Calculated properties

crystal	case	method	remark	lower bound on the orders of magnitude by which uptake is faster on Ru(0001) than on SiOCH at 150 °C	lower bound on the orders of magnitude by which uptake is faster on Ru(0001) than on SiOCH at 250 °C	lower bound on the orders of magnitude by which uptake is faster on Ru(0001) than on SiOCH at 350 °C	upper end of the range of log10(rate on Ru(0001) / rate on SiOCH) for uptake at 150 °C	upper end of the range of log10(rate on Ru(0001) / rate on SiOCH) for uptake at 250 °C	upper end of the range of log10(rate on Ru(0001) / rate on SiOCH) for uptake at 350 °C
bare Ru(0001) versus methylated amorphous SiO2 (a model of SiOCH), with 2.8 Si-CH3 and 1.4 OH per nm²	initial uptake of (1-ethyl-1,4-cyclohexadiene)(ethylbenzene)ruthenium after the inhibitor 3-hexyne (100 Pa; a layer with a one-molecule gap in each cell wherever it stays), precursor at 10 Pa	transition-state theory on rev-vdW-DF2//r²SCAN+rVV10 (no better than guessing on published processes)	this method missed its lab check on sticking probabilities; first steps on ideal surfaces, not a film's selectivity; one patch of a glass that a learned potential made; the limits are for a further step that takes 1 s or no time; the slab may have a lower form; this approach missed its lab check on selectivity; uptake on Ru(0001) is rough; uptake on SiOCH may be too low	-41.1	-32.8	-27.2	-38.6	-28.2	-21.8